{"formula": "fourth intermediate in the aqueous cleavage of the Si-N bond of Si(OSiH3)(NH2)2-NHSiH3 (a cluster model of silicon oxynitride) by acid hydrolysis with H3O⁺", "case": "3 further explicit waters, etchant at 1 mol/L, associative path; at this point: adduct", "xc": "ωB97M-V/SMD//B3LYP-D4", "Si-N Wiberg bond order (bond to the leaving group)": 0.68, "intrinsic atomic orbital charge on the central Si [e]": 1.76, "intrinsic atomic orbital charge on the leaving N [e]": -1.19}
{"formula": "GaN", "case": "magnesium dopant on a gallium site neighboring a gallium vacancy defect, charge -1, spin 3/2, about C1 symmetry, nucleus: Ga with 4 N at 1.93 to 1.95 Å, 3.85 Å from the atom with the most spin", "xc": "PBEsol on HSE06 geometries", "quadrupole coupling eQVzz/h of ⁶⁹Ga [MHz]": 10.4, "net spin on the atom (in its Voronoi cell) [electrons]": -0.001}
{"formula": "atomic N on m-ZrO2(-111) with 4.5 bridging OH per nm² (hydroxylated surface)", "case": "coverage of 0.75 nm⁻²", "xc": "r2SCAN+rVV10", "net Bader charge on the adsorbate [e]": -0.48, "vacuum level shift on adsorption [eV]": 0.04, "magnitude of the adsorbate's Hirshfeld spin moment [μB]": 0.65}
{"formula": "tetragonal (P42/nmc) ZrO2 doped with 3.12 at.% Ce (cation basis)", "case": "fully relaxed, single Zr31CeO64 SQS", "xc": "DFT (PBEsol)", "remark": "the same calculation in r2SCAN+rVV10 missed its lab check", "mean static permittivity (at fixed strain)": 50.7, "lowest principal static permittivity (at fixed strain)": 20.2, "middle principal static permittivity (at fixed strain)": 65.3, "highest principal static permittivity (at fixed strain)": 66.6}
{"formula": "Sr-substituted polar orthorhombic Hf0.25Zr0.75O2 with Sr on 3.12% of cation sites and 1.56% of the O sites vacant to compensate it", "case": "fully relaxed, single Zr24Hf7SrO63 SQS", "xc": "r2SCAN+rVV10", "remark": "not checked against measurements", "mean optical permittivity": 4.92}
{"formula": "β-Si3N4(0001) with 6.0 NH2 and 6.0 NH per nm²", "case": "F atom (in F5H5HfN3W; bonded to W; accepting an H bond from N; one of 3 alike) of the adsorbed product of the step Hf-N-H* + WF6 → Hf-N-WF5* + HF (earlier: HfCl4 binds at N-H and loses Cl as HCl, then NH3 replaces the grafted group's Cl with NH2, releasing HCl (three times)), coverage 0.67 per nm²", "xc": "HSE06 ΔSCF on r2SCAN+rVV10 geometries", "remark": "not checked against measurements; the product may have lower forms", "core-level F 1s binding-energy shift (relative to F bonded to W in gaseous WF6) [eV]": -4.46}
{"formula": "amorphous Al2O3 surface bearing 7.2 OH groups per nm²", "case": "MoO2Cl2 adsorbed on a full inhibitor layer of ethanethiol (bound by EtSH + OH* → C2H5S* + H2O; 4.5 per nm²), less one molecule per cell,, surface cell area 1.11 nm²", "xc": "ωB97M-V//r2SCAN+rVV10", "remark": "not checked against measurements; one patch of a glass that a learned potential made; the slab has a lower form", "molecular adsorption energy (negative if bound) [eV]": -1.16}
{"formula": "Y substituting for Mo in free-standing monolayer 2H-MoS2", "xc": "r2SCAN+rVV10 + spin-orbit coupling", "remark": "such values missed their lab check", "transition level above valence band (+1/0) [eV]": -0.20, "transition level below conduction band (+1/0) [eV]": 1.93, "transition level relative to the vacuum level (+1/0) [eV]": -6.32, "transition level above valence band (0/-1) [eV]": 0.71, "transition level below conduction band (0/-1) [eV]": 1.02, "transition level relative to the vacuum level (0/-1) [eV]": -5.41}
{"formula": "gas-phase dissociative ionization e⁻ + NbCl4(SMe) → NbCl3(SMe)⁺ + Cl + 2 e⁻", "xc": "B2GP-PLYP-D3(BJ)//ωB97X-D3(BJ)", "remark": "not checked against measurements", "thermochemical threshold energy at 0 K [eV]": 10.38}
{"formula": "otherwise clean Si (001)-2×1 surface with +1.5% in-plane lattice strain", "case": "reaction SiH2Cl* → SiH2* + Cl* (decomposition of an adsorbed fragment; the group's Cl moves to a surface Si atom that is three or more bonds from its site, and its Si atom bonds to a surface Si atom that is two bonds from its site) at the two atoms of one dimer (Si-SiH2Cl and Si-Cl), 2.44 nm² supercell", "xc": "RPBE//r2SCAN+rVV10", "remark": "not checked against measurements; a bare dimer is flat rather than buckled in some state; on this stretched face a flat dimer may be lower", "reaction energy (to the product, at the best site found) [eV]": -0.70}
{"formula": "a-InGaZnO4 model prepared by cooling at 3 K/ps", "case": "O atom (bonded to 1 In and 2 Ga; 3.18 Å from the defect) at interstitial H (charge +1; as a hydroxyl; nearest metals Ga at 2.3 Å, Ga at 2.6 Å, In at 2.8 Å, In at 3.1 Å and In at 3.1 Å)", "xc": "LAK on r2SCAN geometries", "remark": "such values missed their lab check; a learned potential made the glass", "quadrupole coupling C_Q of ¹⁷O [MHz]": 3.41}
{"formula": "hydroxylated m-HfO2(-111) with terminal and bridging OH coverages of 2.3 and 2.3 nm⁻²", "case": "Si atom (in C3H7Cl2Si; bonded to C and 2 Cl, and to 2 O of the surface) of the adsorbed product of the step O-H* + Si(nPr)Cl3 → O-Si(nPr)Cl2* + HCl, surface coverage 0.76 nm⁻²", "xc": "PBEsol ΔSCF on r2SCAN+rVV10 geometries", "remark": "not checked against measurements; the product may have lower forms", "core-level Si 2p3/2 binding-energy shift (relative to Si bonded to C and 3 Cl in gaseous Si(nPr)Cl3) [eV]": -2.03}